Calculations on a neutral missing Cs atom in TlCs₂Cl₅ (I4mm, No. 107) (cell size N_atoms = 32) with LDA yield a total spin moment per cell of 0.935 μ_B and a maximum site-projected spin moment of 0.068 μ_B.
With PBEsol, we obtain for Au substituting for V in MgVO3 (Cmcm) (25% Au) a total spin moment per cell of 2 μ_B and a maximum site-projected spin moment of 0.563 μ_B.
With r2SCAN, we obtain for Cu incorporated on the Ca sublattice in SnCa₂O₄ (Pbam, No. 55) (1 in every 8 substituted) a total spin moment per cell of 1 μ_B and a maximum site-projected spin moment of 0.661 μ_B.
With TM, we obtain for a neutral Mn-on-Zn antisite in ZnMnSiO5 (P-1) (32-atom cell) (remark: not the ground state) a total spin moment per cell of 17 μ_B and a maximum site-projected spin moment of 4.395 μ_B.
Calculations on Zn incorporated on the Ge sublattice (site 1 of 2) in α-Ge₃N₄ (1 in every 12 substituted) with r²SCAN+rVV10 yield a total spin moment per cell of 2 μ_B and a maximum site-projected spin moment of 0.522 μ_B.
Calculations on Ta substituting for Mo in YMoN3 (C2/c) (1 in 8) with PBEsol yield a total spin moment per cell of 0.926 μ_B and a maximum site-projected spin moment of 0.264 μ_B.
Calculations on W incorporated on the Mo sublattice in cubic GaMo₄S₈ (x_W = 25%) with r2SCAN yield a total spin moment per cell of 1 μ_B and a maximum site-projected spin moment of 0.209 μ_B.
Calculations on Br substituting for S (site 2 of 3) in WMoS3Se (P-3m1) (1 in 18) with r²SCAN+rVV10 (remark: doubtful: the moment doesn't fit the electron count, so bands are partly filled on this k-mesh) yield a total spin moment per cell of 0.624 μ_B and a maximum site-projected spin moment of 0.144 μ_B.
Calculations on In incorporated on the Ge sublattice (site 12 of 12) in ordered Sn₀.₀₆₂₅Ge₀.₇₅Si₀.₁₈₇₅ (Pm, No. 6) (1 in every 24 substituted) with AM05 (remark: doubtful) yield a total spin moment per cell of 0.001 μ_B and a maximum site-projected spin moment of 0.000 μ_B.
With WC, we obtain for a neutral missing Nb atom in NbAlMg₄O₈ (F4̄3m, No. 216) (cell size N_atoms = 56) a total spin moment per cell of 5 μ_B and a maximum site-projected spin moment of 0.857 μ_B.
Calculations on a neutral missing Mg atom (site 1 of 3) in ordered Mg₀.₃₇₅Cd₀.₂₅Zn₀.₃₇₅O (P3m1, No. 156) (cell size N_atoms = 48) with vdW-DF2 yield a total spin moment per cell of 2 μ_B and a maximum site-projected spin moment of 0.250 μ_B.
Calculations on Hg incorporated on the Zn sublattice in Zn₂CuP₂O₈ (P1̄, No. 2) (1 in every 4 substituted) with PBEsol yield a total spin moment per cell of 2 μ_B and a maximum site-projected spin moment of 0.624 μ_B.
With r²SCAN+D3(BJ), we obtain for a neutral missing Ba atom (site 1 of 2) in AlRuBa₂O₆ (R3̄m, No. 166) (cell size N_atoms = 40) (remark: not the ground state) a total spin moment per cell of 10 μ_B and a maximum site-projected spin moment of 1.600 μ_B.
Calculations on Te incorporated on the I sublattice in a sheet of AcFI₂ (1 in every 18 substituted) with PBEsol yield a total spin moment per cell of 1 μ_B and a maximum site-projected spin moment of 0.621 μ_B.
Calculations on Sb incorporated on the Se sublattice in CaSeO₃ (P2₁/c, No. 14) (1 in every 8 substituted) with LDA yield a total spin moment per cell of 1 μ_B and a maximum site-projected spin moment of 0.220 μ_B.
With LDA+U+SOC, we obtain for neutral O in an interstitial position in CrLa₃BeS₇ (P6₃, No. 173) (cell size N_atoms = 24) (remark: not the ground state) a total spin moment per cell of 5.999 μ_B, a maximum site-projected spin moment of 3.152 μ_B and a maximum absolute site-resolved orbital moment m_orb of 0.020 μ_B.
With WC, we obtain for Pd substituting for V (site 3 of 3) in BaV3O8 (P21/m) (1 in 12) a total spin moment per cell of 3 μ_B and a maximum site-projected spin moment of 0.694 μ_B.
Calculations on S incorporated on the Br sublattice in HgBa₂O₂Br₂ (C2/m, No. 12) (1 in every 8 substituted) with r²SCAN+rVV10 yield a total spin moment per cell of 1 μ_B and a maximum site-projected spin moment of 0.728 μ_B.
Calculations on Zn incorporated on the Cu sublattice in Cr₃Cu₂SbS₈ (R3̄m, No. 166) (1 in every 4 substituted) with HISS yield a total spin moment per cell of 17.02 μ_B and a maximum site-projected spin moment of 2.911 μ_B.
Calculations on Sn substituting for V in YVO4 (I41/amd) (1 in 6) with r2SCAN yield a total spin moment per cell of 1.001 μ_B and a maximum site-projected spin moment of 0.129 μ_B.
Calculations on a neutral missing S atom in tavorite FeLiSO₄F (P1̄, No. 2) (cell size N_atoms = 32) with WC (remark: doubtful: a reported test of magnetic order or of stability may not show what is said of it) yield a total spin moment per cell of 0.000 μ_B and a maximum site-projected spin moment of 3.839 μ_B.
Calculations on neutral F in an interstitial position in Al₄N₃P (Pm, No. 6) (cell size N_atoms = 32) with AM05 (remark: doubtful) yield a total spin moment per cell of 0.027 μ_B and a maximum site-projected spin moment of 0.003 μ_B.
With PBEsol, we obtain for Co incorporated on the Mg sublattice in normal spinel Al₂MgO₄ (1 in every 8 substituted) a total spin moment per cell of 3 μ_B and a maximum site-projected spin moment of 2.399 μ_B.
With PBEsol, we obtain for N substituting for O in CaGd2O4 (Fd-3m) (1 in 16) (remark: doubtful) a total spin moment per cell of 55 μ_B and a maximum site-projected spin moment of 6.852 μ_B.
With r2SCAN, we obtain for Hg incorporated on the In sublattice in InScF₄ (C2/c, No. 15) (1 in every 6 substituted) a total spin moment per cell of 1 μ_B and a maximum site-projected spin moment of 0.220 μ_B.
Calculations on Te incorporated on the Br sublattice (next to 2 Na and 4 Tl) in Tl₃NaBr₄ (Cmmm, No. 65) (x_Te = 25%) with LDA (remark: doubtful) yield a total spin moment per cell of 0.333 μ_B and a maximum site-projected spin moment of 0.133 μ_B.
With rVV10, we obtain for Ru incorporated on the Sb sublattice (site 2 of 2) in GeSb₂Te₄ (R3m, No. 160) (1 in every 8 substituted) (remark: doubtful) a total spin moment per cell of 0.285 μ_B and a maximum site-projected spin moment of 0.102 μ_B.
With r²SCAN+rVV10, we obtain for Al incorporated on the Sn sublattice in BiSnRb (P6₃mc, No. 186) (1 in every 8 substituted) (remark: doubtful: the moment doesn't fit the electron count, so bands are partly filled on this k-mesh) a total spin moment per cell of 0.778 μ_B and a maximum site-projected spin moment of 0.185 μ_B.
Calculations on Sb incorporated on the Ge sublattice in double perovskite La₂MgGeO₆ (1 in every 7 substituted) with r²SCAN+rVV10 yield a total spin moment per cell of 1 μ_B and a maximum site-projected spin moment of 0.217 μ_B.
Calculations on P incorporated on the O sublattice (5-fold site) in WSrBa₂O₆ (C2/m, No. 12) (1 in every 24 substituted) with r2SCAN yield a total spin moment per cell of 1 μ_B and a maximum site-projected spin moment of 0.493 μ_B.
With vdW-DF, we obtain for As incorporated on the S sublattice (next to 2 Au) in AuLaS₂ (Pc, No. 7) (1 in every 16 substituted) a total spin moment per cell of 1 μ_B and a maximum site-projected spin moment of 0.610 μ_B.
Calculations on Zn incorporated on the Na sublattice (site 1 of 2) in SnSrNa₂Cl₆ (R3, No. 146) (1 in every 8 substituted) with TASK yield a total spin moment per cell of 1 μ_B and a maximum site-projected spin moment of 0.510 μ_B.